We ran HSE06 on a palladium-on-zirconium substitution in baddeleyite (ZrO2) (total spin moment of 0 μB in the 0 charge state and 1 μB in the -1 charge state) (remark: such values missed their lab check) and found that its relaxation energy (charge 0, from the geometry of charge -1) is 1.18 eV, its Huang Rhys factor (charge 0, from the geometry of charge -1) is 22, its effective phonon energy (charge 0, along the 0/-1 configuration coordinate) is 49 meV, its relaxation energy (charge -1, from the geometry of charge 0) is 1.25 eV, its Huang Rhys factor (charge -1, from the geometry of charge 0) is 25 and its effective phonon energy (charge -1, along the 0/-1 configuration coordinate) is 44 meV.
When a defect pair of a phosphorus-on-nitrogen substitution and fluorine in an interstitial position in wurtzite GaN (P6_3mc) (total spin moment of 1 μB in the 0 charge state and 0 μB in the -1 charge state) is calculated with HISS (remark: one charge is never the lowest (negative U); such values missed their lab check), the relaxation energy (charge 0, from the geometry of charge -1) is 0.82 eV, the Huang Rhys factor (charge 0, from the geometry of charge -1) is 21, the effective phonon energy (charge 0, along the 0/-1 configuration coordinate) is 36 meV, the relaxation energy (charge -1, from the geometry of charge 0) is 1.11 eV, the Huang Rhys factor (charge -1, from the geometry of charge 0) is 25 and the effective phonon energy (charge -1, along the 0/-1 configuration coordinate) is 41 meV.
When a carbon-on-nitrogen substitution in c-BN (total spin moment of 1 μB in the 0 charge state and 0 μB in the -1 charge state) is calculated with HISS (remark: such values missed their lab check), the relaxation energy (charge 0, from the geometry of charge -1) is 0.85 eV, the Huang Rhys factor (charge 0, from the geometry of charge -1) is 7.2, the effective phonon energy (charge 0, along the 0/-1 configuration coordinate) is 112 meV, the relaxation energy (charge -1, from the geometry of charge 0) is 1.13 eV, the Huang Rhys factor (charge -1, from the geometry of charge 0) is 7.7 and the effective phonon energy (charge -1, along the 0/-1 configuration coordinate) is 145 meV.
When a defect pair of a vacancy on the oxygen sublattice and hydrogen in an interstitial position in monoclinic HfO2 (P2_1/c) (O site with 3 Hf ligands, mean bond length 2.08 Å, net spin moment 0 μB when the charge is +1 and 1 μB when it is 0) is calculated with DD-r2SCAN (remark: one charge is never the lowest (negative U); such values missed their lab check), the relaxation energy (charge +1, from the geometry of charge 0) is 1.03 eV, the Huang Rhys factor (charge +1, from the geometry of charge 0) is 26, the effective phonon energy (charge +1, along the +1/0 configuration coordinate) is 32 meV and the effective phonon energy (charge 0, along the +1/0 configuration coordinate) is 30 meV.
We ran r2SCAN on a defect pair of a lattice vacancy and hydrogen in an interstitial position in C (Fd-3m) (total spin moment of 0 μB in the +1 charge state and 1 μB in the 0 charge state) (remark: may be a broken-symmetry spin state; such values missed their lab check) and found that its relaxation energy (charge +1, from the geometry of charge 0) is 0.11 eV, its Huang Rhys factor (charge +1, from the geometry of charge 0) is 1.2, its effective phonon energy (charge +1, along the +1/0 configuration coordinate) is 95 meV, its relaxation energy (charge 0, from the geometry of charge +1) is 0.12 eV, its Huang Rhys factor (charge 0, from the geometry of charge +1) is 1.2 and its effective phonon energy (charge 0, along the +1/0 configuration coordinate) is 97 meV.
When a defect pair of a carbon-on-oxygen substitution and hydrogen in an interstitial position in ordered Hf0.5Zr0.5O2 (Pc) (at an O site coordinated by 2 Hf and 2 Zr (mean distance 2.19 Å), magnetic moment 1 μB in charge state 0 and 0 μB in charge state -1, metastable configuration in charge state 0) is calculated with HSE06 (remark: one charge is never the lowest (negative U); such values missed their lab check), the relaxation energy (charge 0, from the geometry of charge -1) is 1.03 eV, the Huang Rhys factor (charge 0, from the geometry of charge -1) is 29, the effective phonon energy (charge 0, along the 0/-1 configuration coordinate) is 29 meV, the relaxation energy (charge -1, from the geometry of charge 0) is 1.10 eV, the Huang Rhys factor (charge -1, from the geometry of charge 0) is 30 and the effective phonon energy (charge -1, along the 0/-1 configuration coordinate) is 31 meV.
When a defect pair of a tin-on-gallium substitution and a vacancy on the gallium sublattice in ZnGaInO4 (P2/m) (ordered cation arrangement, net magnetization 2 μB (q = 0), 1 μB (q = -1)) is calculated with r2SCAN (remark: one charge is never the lowest (negative U); the spin is unsure; such values missed their lab check), the relaxation energy (charge 0, from the geometry of charge -1) is 0.36 eV, the Huang Rhys factor (charge 0, from the geometry of charge -1) is 7.0, the effective phonon energy (charge 0, along the 0/-1 configuration coordinate) is 31 meV, the relaxation energy (charge -1, from the geometry of charge 0) is 0.39 eV, the Huang Rhys factor (charge -1, from the geometry of charge 0) is 7.5 and the effective phonon energy (charge -1, along the 0/-1 configuration coordinate) is 34 meV.
When C on Al's site in α-Al2O3 (R-3c) (net spin 0 μB at charge -1 and 1 μB at charge -2, in a metastable form at charge -1) is calculated with HSE06 (remark: it has rearranged away from the named sites; one charge is never the lowest (negative U); such values missed their lab check), the relaxation energy (charge -1, from the geometry of charge -2) is 2.67 eV and the relaxation energy (charge -2, from the geometry of charge -1) is 2.17 eV.
When a defect pair of a germanium-on-aluminum substitution and a vacancy on the nitrogen sublattice in 2H-AlN (overall spin moment 0 μB when the defect charge is 0, 1 μB when it is -1, metastable arrangement when it is 0) is calculated with DD-r2SCAN (remark: one charge is never the lowest (negative U); such values missed their lab check), the relaxation energy (charge 0, from the geometry of charge -1) is 0.82 eV, the Huang Rhys factor (charge 0, from the geometry of charge -1) is 15, the effective phonon energy (charge 0, along the 0/-1 configuration coordinate) is 46 meV, the relaxation energy (charge -1, from the geometry of charge 0) is 0.82 eV, the Huang Rhys factor (charge -1, from the geometry of charge 0) is 15 and the effective phonon energy (charge -1, along the 0/-1 configuration coordinate) is 47 meV.
When Si on C's site next to interstitial H in 4H-SiC (P63mc) (on the hexagonal site of C, net spin 0 μB at charge +1 and 1 μB at charge 0, in a metastable form at charge +1) is calculated with HSE06 (remark: one charge is never the lowest (negative U); such values missed their lab check), the relaxation energy (charge +1, from the geometry of charge 0) is 0.91 eV.
We ran HISS on Zr on Si's site next to Zr on Si's site in alpha-quartz SiO2 (P3221) (net spin 1 μB at charge +1 and 0 μB at charge 0) (remark: it has rearranged away from the named sites; the pair isn't bound at some charges; such values missed their lab check) and found that its relaxation energy (charge 0, from the geometry of charge +1) is 2.33 eV.
When Au on Ge's site in diamond-cubic Ge (Fd-3m) is calculated with DD-RSH-CAM (remark: an unsure finite-size correction; unreliable, as a larger cell changes the relaxation energy greatly; this method missed its lab check on levels), the relaxation energy (electron capture at charge 0) is 0.17 eV.